{"compound": "CrI2Cl", "space_group": "C2/m", "method": "r2SCAN+U+rVV10", "chromium 3d occupation number per atom": 4.6, "band center ε_3d − E_VBM of occupied Cr states [eV]": -2.78, "iodine 5p occupation number per atom": 5.2, "band center ε_5p − E_VBM of occupied I states [eV]": -2.14, "chlorine 3p occupation number per atom": 5.4, "band center ε_3p − E_VBM of occupied Cl states [eV]": -3.57}
{"compound": "orthorhombic AuKTe", "space_group": "Pmma", "method": "r2SCAN+rVV10", "tellurium 5p occupation number per atom": 4.8, "band center ε_5p − E_VBM of occupied Te states [eV]": -2.32}
{"compound": "orthorhombic La4C5", "space_group": "Pbam", "method": "r2SCAN", "reflectance trough wavelength [nm]": 420, "dip reflectivity R_dip [%]": 25}
{"compound": "hexagonal KAs4O6N3", "space_group": "P6/mmm", "method": "r2SCAN", "energy offset between the first and second valence bands [eV]": 0.41}
{"compound": "tetragonal ordered HfCoIrIn0.5Ga0.5", "space_group": "P-4m2", "method": "r2SCAN", "G-modulus [GPa]": 78.8, "Young's modulus E [GPa]": 208, "lateral contraction ratio ν": 0.32, "D_calc [g/cm3]": 13.9, "bulk modulus under hydrostatic loading [GPa]": 190, "universal anisotropy": 0.63}
{"compound": "tetragonal Co2LaAs2", "space_group": "I4/mmm", "method": "r2SCAN", "logarithmic volume derivative of the magnetic moment": 0.46, "bulk modulus under hydrostatic loading [GPa]": 93.9}
{"compound": "triclinic C9H11Cl3N2O5", "space_group": "P-1", "method": "r2SCAN+rVV10", "electron effective mass for density of states calculations [m_0]": 15, "conduction band effective density of states Nc at room temperature [cm⁻³]": 1.4e+21, "CB1–CB2 separation [eV]": 0.07, "hole eff. mass [m_0]": 5.2, "mh* (DOS) [m_0]": 5.0, "valence band effective density of states Nv at room temperature [cm⁻³]": 2.8e+20}
{"compound": "Fe4ZnN", "space_group": "C2/c", "method": "r2SCAN", "average Bader charge of Fe [e]": 0.38, "average Bader charge of Zn [e]": -0.04, "average Bader charge of N [e]": -1.49}